Calculated properties

formula  symmetry  case  functional  remark  formation energy [eV/atom]
N$_2$NbZr  P-3m1  -  GGA-PBE  doubtful: it includes the strain energy of another functional's geometry  -1.40
BaO$_6$SrZr$_2$  Cmmm  -  GGA-PBEsol  -  -3.40
GeSi$_2$SnTe$_8$  P3  -  MACE-MPA-0 (machine-learned potential)  -  0.09
HfSSe  P-3m1  ordered P-3m1 structure with 12% unlike-atom pairs  PBE+D3(BJ)  -  -1.51
B$_3$InN$_3$P  Pmm2  -  PBE+D3(BJ)  -  -0.06
N$_6$Nb$_5$Ti  P-6m2  -  GGA-PBEsol  -  -1.43
B$_8$Eu$_5$Ga$_2$  P4/mbm  -  PBE+U  -  -0.28
Al$_{10}$RhTi$_5$  P4mm  -  TPSS  doubtful: it includes the strain energy of another functional's geometry  -0.49
Ga$_8$S$_3$Se$_5$  P3m1  -  r²SCAN+D3(BJ)  -  -0.73
Al$_2$N$_3$Sc  P3m1  -  LDA  -  -1.75
N$_8$Sn$_3$Zr$_3$  R-3m  -  LDA  doubtful: it includes the strain energy of another functional's geometry  -0.90
In$_2$PSb  P3m1  -  PET-OMAD-S (machine-learned potential)  -  -0.08